fluorinated monoclinic HfO2(-111), with 18.3 F per nm², ligand transfer F* + Al(C2H5)3 → C2H5* + AlF(C2H5)2, which hands C2H5 to a top Hf atom (originally bonded to 5 F and 3 O), 1.31 nm² cell | HSE06-D3(BJ)//r2SCAN+rVV10 (remark: r2SCAN+rVV10 missed its lab check on barriers; a higher saddle may lie on the way; the starting site has a lower form; the surface is metastable, as it has a lower form) | reaction barrier with respect to the adsorbed reactant 0.48 eV | ΔE$_{TS}$ (relative to the separated reactants) -0.60 eV | reverse activation energy from the adsorbed products 1.20 eV | overall energy barrier, desorption included (largest energy rise from any state to any later state) 1.87 eV
adsorbate-free Si(001)-(2×1), reaction SnH4(g) → SnH3* + H* (dissociative adsorption) at the two atoms of one dimer (bare Si and bare Si), 2.36 nm² surface cell | HSE06-D3(BJ)//r2SCAN+rVV10 (remark: r2SCAN+rVV10 missed its lab check on barriers; a barrierless path may exist) | activation energy with respect to the adsorbed reactant 0.01 eV | energy of the transition state above the separated reactants -0.79 eV | reverse barrier 1.89 eV
H-passivated Si(001)-2×1, except at the reaction site, with a single Sn atom in the closest non-bonded top-layer site of the same type, reaction SiH2Cl2(g) → SiH2Cl* + Cl* (dissociative adsorption) at the two atoms of one dimer (bare Si and bare Si), 2.36 nm² surface cell | r2SCAN+rVV10 (remark: this method missed its lab check on barriers) | activation energy with respect to the adsorbed reactant 0.05 eV | energy of the transition state above the separated reactants -0.35 eV | reverse barrier 2.07 eV | overall reaction barrier, maximum energy rise from any state to a subsequent state 0.05 eV
Ge(100)-2×1:H, with a single H on every dimer atom, reaction Ge-H* + Ge2H6 → Ge-GeH3* + GeH4, 1.28 nm² supercell | r2SCAN+rVV10 (remark: this method missed its lab check on barriers; a lower path may exist) | energy barrier with respect to the adsorbed state 2.21 eV | saddle-point energy relative to the isolated reactants 1.83 eV